{"formula": "double perovskite Ba2YBiO6", "xc": "r2SCAN+rVV10", "ΔEf [eV atom⁻¹]": -2.7}
{"formula": "fcc Fe23B6", "xc": "DFT (r2SCAN)", "ΔEf [eV atom⁻¹]": -0.1}
{"formula": "TiMo2P", "sg": "I-42m, #121", "xc": "DFT (r2SCAN)", "ΔEf [eV atom⁻¹]": -0.6}
{"formula": "CaV2O5", "sg": "Pmmn, #59", "xc": "DFT (r2SCAN)", "ΔEf [eV atom⁻¹]": -2.9}
{"formula": "Ta2Co2AlSb", "sg": "I-42d", "xc": "r2SCAN+rVV10", "ΔEf [eV atom⁻¹]": -0.3}
{"formula": "Cu17Hg7Ge7PS32", "sg": "P-42m, #111", "xc": "r2SCANh", "ΔEf [eV atom⁻¹]": -0.4}
{"formula": "MgNiH3", "sg": "Pm-3m, #221", "xc": "DFT (r2SCAN)", "ΔEf [eV atom⁻¹]": -0.2}
{"formula": "TiTa3Hg", "sg": "P4/nmm", "xc": "DFT (r2SCAN)", "ΔEf [eV atom⁻¹]": 0.0}
{"formula": "CaLaAlHfO6", "sg": "Pc, #7", "xc": "DFT (r2SCAN)", "ΔEf [eV atom⁻¹]": -3.6}
{"formula": "SrB5C2N3", "sg": "Cmcm, #63", "xc": "DFT (r2SCAN)", "ΔEf [eV atom⁻¹]": -0.9}
{"formula": "Hf5Tl2B8", "sg": "P-3m1, #164", "xc": "DFT (r2SCAN)", "ΔEf [eV atom⁻¹]": -0.8}
{"formula": "Mg2ThO4", "sg": "P4/nmm, #129", "xc": "r2SCAN+U", "ΔEf [eV atom⁻¹]": -3.4}